{"formula": "thallium selenide iodide", "sg": "P4/mnc", "xc": "r2SCAN+rVV10", "magnetization M [μB/atom]": 0.0}
{"formula": "NiFeO3", "sg": "R3", "xc": "r2SCAN", "magnetization M [μB/atom]": 0.4}
{"formula": "WSeS", "sg": "R3m", "xc": "r2SCAN with spin-orbit coupling", "valence-band-edge spin splitting calculated with r²SCAN [meV]": 0.000, "αR (VBM, r2SCAN) [eV Å]": 0.02, "r2SCAN spin splitting at the conduction band minimum [meV]": 187, "valence-band-edge valley splitting calculated with r²SCAN [meV]": 0.000}
{"formula": "LaAuTe", "sg": "Pnma", "xc": "HSE06", "calculated VBM–CBM gap [eV]": 0.2}
{"formula": "YNi12", "sg": "I4/mmm", "xc": "r2SCAN", "density [g/cc]": 8.56, "energy relative to the most stable decomposition products [meV/atom]": 46, "crystal binding energy relative to isolated atoms [eV per atom]": 4.70, "DOS at the Fermi level [per eV per atom]": 1.47}
{"formula": "K2PdS2", "sg": "Immm", "xc": "HSE06", "calculated direct band gap [eV]": 2.79}
{"formula": "VI2", "sg": "Pnma", "xc": "HSE06", "calculated direct band gap [eV]": 3.33}
{"formula": "AgAl2Cl7", "sg": "P2/c", "xc": "r2SCAN+rVV10", "V/N [A^3/atom]": 25}
{"formula": "LiMgBi", "sg": "P63mc", "xc": "r2SCAN+rVV10", "magnetization M [μB/atom]": 0.0}
{"formula": "Ca3Be4(N3)2N4", "sg": "P4", "xc": "PBE", "magnetization M [μB/atom]": 0.0}
{"formula": "RbCuF3", "sg": "I4/mcm", "xc": "r2SCAN", "V/N [A^3/atom]": 14}
{"formula": "K2Si4S9", "sg": "P1", "case": "compare: mixture", "xc": "PBEsol", "volume calculated with the PBEsol functional [A^3/atom]": 22.82, "formation energy calculated with the PBEsol functional [eV per atom]": -0.827}
{"formula": "WReB", "sg": "P6222", "case": "no spin", "xc": "r2SCAN", "ΔEf [eV per atom]": -0.3}
{"formula": "Li3Cu2ZnIn2", "sg": "I-4m2", "xc": "r2SCAN", "V/N [A^3/atom]": 16}
{"formula": "lithium diarsenate", "sg": "C2", "xc": "PBE", "V/N [A^3/atom]": 13}
{"formula": "Li2MoO4", "sg": "C2", "experiment": "Li2MoO4 (R-3): formation enthalpy -363.36 kcal/mol, or -2.251 eV/atom (298 K)", "xc": "r2SCAN", "ΔEf [eV per atom]": -2.3}